Simulation summary

r2SCAN-D4//PBE0-D3(BJ) predicts that the gas-phase reaction ZnMe(SMe) → ZnMe + SMe (remark: not checked against measurements) has a bond dissociation enthalpy at 298 K of 318.9 kJ/mol.

CCSD(T)//PBE0-D3(BJ) predicts that the gas-phase reaction WCp2H2 → WCp2H + H (remark: not checked against measurements) has a bond dissociation enthalpy at 298 K of 312.8 kJ/mol.

ωB97M(2)//PBE0-D3(BJ) gives the gas-phase reaction TaEtCl4 → TaCl4 + Et a bond dissociation enthalpy at 298 K of 221.2 kJ/mol.

ωB97M-V//PBE0-D3(BJ) gives the gas-phase reaction InF3(NH2Me) → InF3 + MeNH2 (remark: this method missed its lab check) a bond dissociation enthalpy at 298 K of 150.7 kJ/mol, a ΔG (298 K, 1 bar) of 109 kJ/mol, a ΔG (500 K, 1 bar) of 79 kJ/mol and a ΔG (700 K, 1 bar) of 49 kJ/mol.

ωB97M-V//PBE0-D3(BJ) gives the gas-phase reaction RhCp(CO)(PF3) → RhCp(CO) + PF3 (remark: not checked against measurements; a ground state's spin is unsure) a bond dissociation enthalpy at 298 K of 223.1 kJ/mol, a ΔG (298 K, 1 bar) of 171 kJ/mol, a ΔG (500 K, 1 bar) of 133 kJ/mol and a ΔG (700 K, 1 bar) of 96 kJ/mol.

CCSD(T)//PBE0-D3(BJ) predicts that the gas-phase reaction Ru(EtCp)Et(CO)2 → RuEt(CO)2 + EtCp (remark: not checked against measurements) has a bond dissociation enthalpy at 298 K of 397.2 kJ/mol.

ωB97M-V//PBE0-D3(BJ) predicts that the gas-phase reaction Si(CF3)4 → Si(CF3)3 + CF3 has a bond dissociation enthalpy at 298 K of 353.9 kJ/mol, a ΔG (298 K, 1 bar) of 294 kJ/mol, a ΔG (500 K, 1 bar) of 251 kJ/mol and a ΔG (700 K, 1 bar) of 208 kJ/mol.

ωB97M(2)//PBE0-D3(BJ) predicts that the gas-phase reaction WPhCl5 → WCl5 + Ph (remark: not checked against measurements; spin-orbit coupling is treated only roughly) has a bond dissociation enthalpy at 298 K of 148.4 kJ/mol.

ωB97M-V//PBE0-D3(BJ) predicts that the gas-phase reaction Co(CO)2(NO)(thf) → Co(CO)2(NO) + THF (thf: tetrahydrofuran) (remark: this method missed its lab check; spin-contaminated) has a bond dissociation enthalpy at 298 K of 70.8 kJ/mol, a ΔG (298 K, 1 bar) of 23 kJ/mol, a ΔG (500 K, 1 bar) of -13 kJ/mol and a ΔG (700 K, 1 bar) of -48 kJ/mol.

PBE0-D3(BJ) gives the gas-phase reaction GeCl3(OPh) → GeCl3 + OPh (remark: not checked against measurements) a bond dissociation enthalpy at 298 K of 263.2 kJ/mol and an entropy of reaction, ΔS_rxn (T = 298 K, P = 1 bar) of 187 J/(mol K).

ωB97M(2)//PBE0-D3(BJ) predicts that the gas-phase reaction PMe2(OMe) → PMe2 + OMe (remark: not checked against measurements) has a bond dissociation enthalpy at 298 K of 357.5 kJ/mol.

ωB97M(2)//PBE0-D3(BJ) predicts that the gas-phase reaction CoCl2(SMe2) → CoCl2 + Me2S (remark: this method missed its lab check) has a bond dissociation enthalpy at 298 K of 92.1 kJ/mol.

PBE0-D3(BJ) gives the gas-phase reaction InMe2(iPr) → InMe2 + iPr (remark: not checked against measurements) a bond dissociation enthalpy at 298 K of 209.7 kJ/mol and an entropy of reaction, ΔS_rxn (T = 298 K, P = 1 bar) of 173 J/(mol K).

ωB97M(2)//PBE0-D3(BJ) predicts that the gas-phase reaction Ta(NEt)(OMe)3 → Ta(NEt)(OMe)2 + OMe (remark: not checked against measurements) has a bond dissociation enthalpy at 298 K of 471.3 kJ/mol.

r2SCAN-D4//PBE0-D3(BJ) gives the gas-phase reaction TiCp(NEt2)3 → TiCp(NEt2)2 + NEt2 (remark: not checked against measurements) a bond dissociation enthalpy at 298 K of 256.3 kJ/mol.

PBE0-D3(BJ) gives the gas-phase reaction SiMe2(NH2)2 → SiMe2(NH2) + NH2 (remark: not checked against measurements) a bond dissociation enthalpy at 298 K of 438.2 kJ/mol and an entropy of reaction, ΔS_rxn (T = 298 K, P = 1 bar) of 167 J/(mol K).